DFT results

Q: What does r²SCAN+rVV10 give for Hf-substituted perovskite CaTiO3 (2 Hf on Ti sites per 8 formula units) (single quasirandom configuration, fully relaxed at zero pressure) (remark: not checked against measurements)?
A: The energy measured from the phase-separated perovskites 0.75 CaTiO3 + 0.25 CaHfO3 is 57.2 meV per formula unit.